{"compound": "baddeleyite (zirconium(IV) oxide)", "system": "O-site C paired with Zr-site La (CO–LaZr), charge 0, spin 1/2, on the O site with 4 Zr at a mean 2.21 Å, about C1 symmetry, nucleus: Zr with 6 O at 2.03 to 2.22 Å and 1 C at 2.54 Å, 2.54 Å from the atom with the most spin", "method": "r²SCAN on HSE06 geometries", "remark": "the isotropic part lacks core polarization; in a test radical the isotropic part was over 25% off the all-electron value", "b(⁹¹Zr) (axial hf coupling, A∥ = a + 2b) [MHz]": -11.9}
{"compound": "hafnium zirconate", "space_group": "Pc", "system": "Hf-site W (WHf), polar orthorhombic phase, Hf and Zr in alternate (001) planes, charge +1, spin 1/2, about C1 symmetry, nucleus: Zr with 7 O at 2.03 to 2.28 Å, 3.49 Å from the atom with the most spin", "method": "DD-PBE0 on HSE06 geometries", "remark": "hardly checked against measurements for such a metal; the isotropic part lacks core polarization", "b(⁹¹Zr) (axial hf coupling, A∥ = a + 2b) [MHz]": -0.36}